Simulation summary

Compound; Space group; Method; Remark; Formation energy per atom [eV per atom]
ZrGe5P8; I-4; DFT-r2SCAN; -; 0.0
HfV3O8; C2/m; revTPSS; doubtful: it includes the strain energy of another functional's geometry; -2.6